Computed values

CuSiO3 (P-1); r²SCAN+U+rVV10 (remark: the magnetic order is undecided); net moment: 0.0 μB per atom
Ba2Sr2HfZr3O12 (P2_1, no. 4); r2SCAN; net moment: 0.0 μB per atom
LiMg3IrPtGa2 (P-4m2, no. 115); r²SCAN+rVV10; net moment: 0.0 μB per atom
Ba6Sn5O16 (I4/mmm, no. 139); r2SCAN; net moment: 0.0 μB per atom
LaAgO2 (R-3m, no. 166); HSE06; net moment: 0.0 μB per atom
Ni3Cu2 (C2/m, no. 12); r2SCAN (remark: the magnetic order is undecided); net moment: 0.0 μB per atom
WTe5S4O30 (P-1); r²SCAN+D4; net moment: 0.0 μB per atom
K3AgSn3Se8 (P4/nbm, no. 125); r²SCAN+rVV10; net moment: 0.0 μB per atom
Hf3Os2AuIn (Cmmm, no. 65); revTPSS; net moment: 0.0 μB per atom
Mg4TeSe3 (P-43m); r²SCAN+rVV10; net moment: 0.0 μB per atom
Sc2WAl3 (P4_332, no. 212); r2SCAN; net moment: 0.0 μB per atom
CsPa3O8 (R-3m, no. 166); r²SCAN+rVV10; net moment: 0.0 μB per atom